Calculated properties

When trigonal Cd3Zn5S8 in P3m1, No. 156 is calculated with Stillinger-Weber (force field), the shear modulus (Hill average) is 35.12 GPa, the Young's modulus (Hill average) is 92.20 GPa, the elastic constant C11 is 138.8 GPa, the elastic constant C12 is 56.57 GPa, the elastic constant C13 is 53.81 GPa and the elastic constant C33 is 132.1 GPa.
When ZrVN2 in Pmmm is calculated with SevenNet-0 (machine-learned potential), the shear modulus (Hill average) is 71.44 GPa, the Young's modulus (Hill average) is 198.9 GPa, the Poisson's ratio (Hill average) is 0.392, the longitudinal speed of sound in a polycrystal is 7.851 km/s, the transverse speed of sound in a polycrystal is 3.307 km/s and the elastic Debye temperature is 503.5 K.
We ran PET-OMAD-S+D3(BJ) (machine-learned potential) on tetragonal Zn2SSe in P-4m2, No. 115 and found that its shear modulus (Hill average) is 30.33 GPa, its Young's modulus (Hill average) is 80.07 GPa, its elastic constant C11 is 124.8 GPa, its elastic constant C12 is 36.01 GPa, its elastic constant C13 is 61.75 GPa and its elastic constant C33 is 97.61 GPa.
We ran PET-MAD-S 1.6 (machine-learned potential) on hexagonal TaNbN2 in P-6m2, No. 187 and found that its shear modulus (Hill average) is 184.3 GPa, its Young's modulus (Hill average) is 445.9 GPa, its elastic constant C11 is 492.2 GPa, its elastic constant C12 is 180.3 GPa, its elastic constant C13 is 92.15 GPa and its elastic constant C33 is 589.9 GPa.